Calculated properties

Mg5 Ni4 Sr2 Zn1 (Cmmm)
functional: r2SCAN
remark: doubtful: the cell and its end members may not have kept one structure
alloy formation enthalpy from the P6/mmm parent compounds SrNi2Zn3 and SrNi2Mg3: -0.889 meV/atom